PET-OMAD, quasi-harmonic to first order, on a structure that the potential relaxed and DFT didn't gives Nb$_5$Al$_3$B in P6$_3$/mcm, no. 193 a coefficient of linear thermal expansion parallel to c at room temperature (machine learning force field) of 8.1 ×10⁻⁶ K⁻¹.

a learned potential, quasi-harmonic to first order, on a structure that the potential relaxed and DFT didn't gives VBO$_4$ in I4$_1$/amd, no. 141 a coefficient of linear thermal expansion parallel to c at room temperature (machine learning force field) of 2.8 ×10⁻⁶ K⁻¹.